Computed values

O interstitial at the asymmetric Σ33 (-2 -13 5)/(-3 -3 2) grain boundary in bcc Mo (misorientation angle 33.6°), site ranked 18 of 90 from the most stable by a learned potential, 0.72 solute atoms per nm²
functional: DFT-r2SCAN
shortest oxygen-molybdenum distance: 2.11 Å
net atomic charge of the O solute from Bader analysis: -1.27 e
Voronoi atomic volume at the oxygen solute: 10.3 Å3

the gas-phase dissociation SbFBr2⁺ → SbBr2 + F⁺
functional: ωB97M-V//ωB97X-D3(BJ)
remark: not checked against measurements
ΔE_diss(0 K): 11.84 eV

gas-phase reaction PH2(nPr) → PH3 + propene
functional: PBE0-D3(BJ)
remark: not checked against measurements
ΔH^‡(298 K), single step: 280.5 kJ mol⁻¹
one-step activation entropy at 298 K and 1 bar: 5 J/(mol K)

the reaction TiCl4* + AlCl2* → AlCl3* + TiCl3* on Al-terminated γ-TiAl(110)
functional: r²SCAN+rVV10//rev-vdW-DF2
remark: the same calculation in rev-vdW-DF2 missed its lab check; the slab's lower magnetic state isn't used
activation energy relative to the separately adsorbed reactants: 0.39 eV

amorphous Al2O3 with 7.2 OH per nm², carrying the product of MoF6 → MoF5* + F* (with one of the surface's O pulled off it and onto the Mo in the product's settled form, so that the unit has no bond to the surface), H2 adsorbed, 1.11 nm² cell
functional: r²SCAN+rVV10
remark: one patch of a glass that a learned potential made; the precursor's own reaction is doubtful; the slab has a lower form
d(H_ads–Al_surf), shortest: 2.56 Å
Bader net charge of the adsorbate: 0.00 e

gas-phase reaction Si5H12 + HF → Si(SiH3)3F + SiH4
functional: CCSD(T)//PBE0-D3(BJ)
remark: not checked against measurements
enthalpy change of the reaction at 298 K: -83.2 kJ mol⁻¹

production of NH2⁻ plus SiCl(NH2)2 by dissociative attachment of a free electron to vapor-phase SiCl(NH2)3
functional: B2GP-PLYP-D3(BJ)//ωB97X-D3(BJ)
remark: not checked against measurements
Eth (thermochemical, 0 K): 4.06 eV

one In atom on a free-standing pristine PtSe2 monolayer with the octahedral 1T structure
functional: rev-vdW-DF2 on r²SCAN+rVV10 geometries
remark: not checked against measurements
penetration barrier through the sheet from the most stable site: 1.93 eV

OH-terminated m-HfO2(-111) (terminal OH: 2.3 nm⁻², bridging OH: 2.3 nm⁻²), Hf atom (bonded to 3 N and 5 C) of intact adsorbed HfCp(NMe2)3, coverage 0.76 per nm²
functional: r²SCAN on r²SCAN+rVV10 geometries
ground-state Bader charge of Hf: 2.29 e
Bader charge of Hf with the core hole (hole charge included): 2.23 e
Bader electron gain ΔN of the adsorbate in response to core ionization (overestimates the transferred charge): 0.11

the reaction CHOH* → COH* + H* on Cu(111)
functional: harmonic transition-state theory on RPBE//rev-vdW-DF2
log10 kf(200 °C) in s⁻¹: 5.8
log10 kf(300 °C) in s⁻¹: 7.1
log10 kf(400 °C) in s⁻¹: 8.0
log10 of the site-normalized backward rate constant in s⁻¹ at unit coverages, 300 °C: 8.0

SiGe (F-43m, no. 216), struck Ge lattice atom, bonded to 4 Si, 144-atom cell at 0 K, kicked along [0.17 -1 0.01], 48° from pointing at a bonded neighbour, on a line that passes 1.6 Å from the Si atom 4.3 Å ahead, one trajectory after a recoil of 18.8 eV
functional: r²SCAN molecular dynamics
instantaneous KE of the primary recoil (t = 58.5 fs): 5.51 eV
instantaneous KE of the primary recoil (t = 89.19 fs): 0.25 eV
instantaneous KE of the primary recoil (t = 132.49 fs): 0.15 eV
instantaneous KE of the primary recoil (t = 196.61 fs): 0.21 eV
instantaneous KE of the primary recoil (t = 299.43 fs): 1.64 eV
instantaneous KE of the primary recoil (t = 445.98 fs): 0.16 eV

amorphous Ga-Zn-O with Ga:Zn = 1:2, O atom (bonded to 1 Ga and 2 Zn; 2.84 Å from the defect) at an O vacancy holding two H (charge 0; as two H on metals; the missing O was bonded to 2 Ga and 1 Zn; nearest metals Ga at 1.8 Å, Zn at 2.0 Å, Zn at 2.5 Å, Zn at 2.6 Å and Zn at 3.5 Å)
functional: HSE06 on r²SCAN geometries
remark: such values missed their lab check; a learned potential made the glass; includes a lasting rearrangement of the glass
¹⁷O QCC (C_Q): 4.62 MHz

the gas-phase dissociative ionization e⁻ + PtOBr2 → PtBr2⁺ + O + 2 e⁻
functional: ωB97M-V//ωB97X-D3(BJ)
remark: not checked against measurements; a ground state's spin is unsure
Eth (thermochemical, 0 K): 12.49 eV

the aqueous cleavage of the Si-O bond of SiF3-OSi(OH)3 (a cluster model of SiO2) by water (helped by NH3), 3 further explicit waters, etchant at 1 mol/L, associative path
functional: ωB97M-V/SMD//B3LYP-D4
remark: this method missed its lab check
ΔE(IM3, adduct) relative to separated reactants: -115.6 kJ mol⁻¹
electronic energy of the fourth transition state relative to the separated reactants (3 H transfers): -70.5 kJ/mol
relative electronic energy of intermediate 4 (adduct, separated reactants = 0): -84.9 kJ mol⁻¹
electronic energy of TS5 (Si–O bond cleavage) relative to the separated reactants: -80.8 kJ mol⁻¹
electronic energy ΔE of the product complex referenced to the free reactants: -126.1 kJ mol⁻¹

4H-silicon carbide, Cl_C-H_i, in its lowest form at each charge
functional: DD-r²SCAN
remark: its two charges lie on unlike sites or axes; not checked against measurements
(0/+1) CTL above the VBM: 2.73 eV
pressure coefficient of ε(+1/0) − EV: 4 meV/GPa
pressure coefficient of the (+1/0) transition level relative to the conduction band, as depth below the CBM: -1 meV/GPa

acid-assisted Si–F hydrolysis of SiH3-F in water (acid: H3O⁺), 3 further explicit waters, etchant at 1 mol/L, associative path
functional: B3LYP-D4/C-PCM
remark: this method missed its lab check; probably too high, as the hydronium must stay beside the bond
ΔG at 25 °C from the lower to the upper of the two points defining the ωB97M-V barrier: 73.0 kJ mol⁻¹

single gas-phase pair of neutral S and Cl atoms, lowest electronic state found, the interaction energy over the bare nuclei's repulsion
functional: scalar-relativistic r²SCAN
remark: not checked against measurements
V(r)/[Z₁Z₂e²/(4πε₀r)] at a separation of 0.15 Å: 0.373
V(r)/[Z₁Z₂e²/(4πε₀r)] at a separation of 0.2 Å: 0.286
V(r)/[Z₁Z₂e²/(4πε₀r)] at a separation of 0.25 Å: 0.226
V(r)/[Z₁Z₂e²/(4πε₀r)] at a separation of 0.3 Å: 0.185
V(r)/[Z₁Z₂e²/(4πε₀r)] at a separation of 0.35 Å: 0.156
V(r)/[Z₁Z₂e²/(4πε₀r)] at a separation of 0.4 Å: 0.127

the gas-phase dissociative electron attachment e⁻ + AsOI → AsI + O⁻
functional: PBE0-D3(BJ)//ωB97X-D3(BJ)
remark: not checked against measurements
Eth (thermochemical, 0 K): 3.44 eV

Y,Ta-codoped polar orthorhombic HfO2 (Pca2₁) with 3.12% Y and 3.12% Ta on the cation sites, stress-free, one quasi-random Hf30YTaO64 cell
functional: DFT-r2SCAN
remark: not checked against measurements
VRH bulk modulus: 217 GPa
isotropic aggregate shear modulus, (GV + GR)/2: 116 GPa

N-doped amorphous Ga-Zn-O (one N_O, Ga:Zn = 2:1), at an O site originally bonded to Ga at 1.89 Å, Ga at 1.93 Å, Ga at 1.96 Å, Fermi level at the conduction band minimum, against ½N2 and ½O2
functional: DFT-HSE06
remark: a learned potential made the glass; not checked against measurements, and a related check on crystals missed; one site in one model; includes a lasting rearrangement of the glass
formation energy of the defect in the +1 charge state: 5.94 eV
formation energy of the defect in the -1 charge state: 2.97 eV

single gas-phase pair of neutral Mo and In atoms, lowest electronic state found, relative to the separate atoms
functional: scalar-relativistic LDA
remark: not checked against measurements
energy relative to the separated atoms at R = 0.8 Å: 580.0 eV
energy relative to the separated atoms at R = 0.9 Å: 353.0 eV
energy relative to the separated atoms at R = 1 Å: 224.0 eV
energy relative to the separated atoms at R = 1.1 Å: 146.4 eV
energy relative to the separated atoms at R = 1.2 Å: 97.26 eV
energy relative to the separated atoms at R = 1.3 Å: 65.02 eV

Al2O3/cation-terminated In0.5Ga0.5As(001), As vacancy (charge +1; 4.8 Å into the In0.5Ga0.5As from the interface; nearest its centre are In at 2.1 Å, In at 2.2 Å and Ga at 3.0 Å) in a stack
functional: PBEsol on HSE06 geometries
remark: atoms' shifts narrowly missed their lab check; one small model of the interface; the alloy is an ordered stand-in
change in As 3d binding energy on introducing the defect (initial-state model, single-atom value, 3rd highest among 3 kinds of site 4.4 Å from the defect centre): 0.05 eV
defect-induced As 3d XPS binding energy shift in the initial-state approximation for an atom located 4.4 Å from the center of the defect, ranked 2nd of the 3 types there in descending order of value: 0.11 eV
defect-induced As 3d core-level binding energy shift (initial-state approximation, single atom at 4.4 Å from the defect centre, highest-valued of 3 groups there): 0.28 eV

polar orthorhombic Hf0.5Zr0.5O2 with Ce substituting for 25% of the cations, stress-free, one quasi-random Hf12Zr12Ce8O64 cell
functional: r²SCAN+rVV10
a-axis lattice parameter: 5.317 Å
b-axis lattice parameter: 5.156 Å
unit-cell parameter c: 5.178 Å

rock salt GaN with Y on 4.17% of the cation sites, stress-free, one quasi-random Ga46Y2N48 cell
functional: DFT-r2SCAN
remark: not checked against measurements
a-axis lattice parameter: 4.255 Å